Computed values

At the r²SCAN+rVV10 level, a Ti atom (bonded to 4 Cl, and to N of the surface) of intact adsorbed TiCl4 on clean TiN(100) surface (coverage 0.86 per nm²) shows a bonded Ti–Cl distance of 2.38 Å, a Ti(adsorbate)-N(surface) bond distance of 1.95 Å and a Δz above the uppermost heavy atom of the adsorbate-free surface of 2.0 Å.